First-principles data

* monoclinic GaOCl (P2$_1$/m): PET-OMat-S+D3(BJ) (machine-learned potential) average volume per atom 19 Å^3/atom